DFT results

Ba5Sr2Au2(11-20) (space group #164), 8.9 Å thick | AM05 | WF: 1.0 eV
fluorite PaO2 | r2SCAN-L | DOS near EF (about ±0.2 eV): 0.845 states/eV per atom | ⟨vF⟩: 2.010 10⁵ m/s
zinc-blende BePo (space group F-43m), (110) surface, 12.3 Å film | HISS+SOC | calculated Eg^dir: 2.055 eV
NaSrBi, (10-10) thin film, with a thickness of about 7 Å, orientation given in the ordered crystal's own axes | LDA | electron affinity (EA): 3.2 eV
CoPdSi4 (space group #166) | GGA-PBEsol | DOS near EF (about ±0.2 eV): 0.177 states/eV per atom
Sr8Ca (space group #139) | PET-OMat-S (machine-learned potential) | B0: 12 GPa
CrPO5, S atom occupying a P lattice site in a sheet, substitution level 1/4 | GGA-PBEsol | WF: 5.6 eV
Ni4AgPdSn8 (space group #12) | LDA (remark: doubtful: it includes the strain energy of another functional's geometry) | ΔE_mix vs. R-3m Ni2AgSn4 and R-3m Ni2PdSn4: -0.378 meV/atom
MoCo2Ni (space group #119) | PET-OMat-S (machine-learned potential) | volume per atom: 12 Å^3/atom
LiGaPb2O6 (space group P-31m), (10-10) surface, 9.3 Å film | r²SCAN | calculated VBM–CBM gap: 0.9 eV
Li2BaSrSb2 (space group P-3m1), (11-20) surface, 4.8 Å film | GGA-PBEsol | surface energy σ: 0.6 J/m2
Hf3RhPd2Al3 (space group P-62m) | GGA-PBEsol | softest optical mode frequency at q = 0 (negative if unstable): 98.03 cm-1